{"formula": "beta-Si3N4", "case": "hafnium atom occupying a silicon lattice site, charge -1, spin 1/2, about Cs symmetry, nucleus: Hf with 5 N at 2.00 to 2.72 Å, part of the defect and with the most spin", "xc": "r²SCAN on HSE06 geometries", "site spin magnetisation (Voronoi-cell integration) [electrons]": 0.367}
{"formula": "c-Si", "case": "scandium interstitial, charge 0, spin 3/2, about Td symmetry, nucleus: Si with 4 Si at 2.34 to 2.35 Å, 4.54 Å from the atom with the most spin, mean of 12 alike", "xc": "PBEsol on HSE06 geometries", "remark": "the ground state is unsure; sensitive to the k-mesh", "site spin magnetisation (Voronoi-cell integration) [electrons]": 0.018}
{"formula": "α-quartz SiO2", "sg": "P3221", "case": "iron atom occupying a silicon lattice site, charge -2, spin 2, about C2 symmetry, nucleus: Si with 4 O at 1.56 to 1.65 Å, 3.11 Å from the atom with the most spin, mean of 2 alike", "xc": "r²SCAN on HSE06 geometries", "site spin magnetisation (Voronoi-cell integration) [electrons]": 0.009}
{"formula": "monoclinic HfO2", "sg": "P21/c", "case": "hydrogen interstitial neighboring an oxygen interstitial, charge 0, spin 1/2, about C1 symmetry, nucleus: Hf with 7 O at 2.04 to 2.24 Å, 4.32 Å from the atom with the most spin", "xc": "HSE", "remark": "this charge is never the stable one", "site spin magnetisation (Voronoi-cell integration) [electrons]": 0.003, "site-projected net spin of p character (PAW sphere) [electrons]": 0.001, "d contribution to the site's PAW-sphere spin magnetisation [electrons]": 0.002}
{"formula": "4H-SiC", "case": "nitrogen interstitial neighboring a nitrogen interstitial, 4H polytype, charge +1, spin 1/2, about C1 symmetry, nucleus: Si with 4 C at 1.85 to 1.90 Å, 2.77 Å from the atom with the most spin", "xc": "r²SCAN on HSE06 geometries", "remark": "this charge is never the stable one", "site spin magnetisation (Voronoi-cell integration) [electrons]": 0.062}
{"formula": "diamond (C)", "case": "oxygen-vacancy complex, charge 0, spin 1, about C3v symmetry, nucleus: C with 4 C at 1.50 to 1.56 Å, 1.5 Å from the atom with the most spin, mean of 6 alike", "xc": "r²SCAN on HSE06 geometries", "site spin magnetisation (Voronoi-cell integration) [electrons]": 0.002}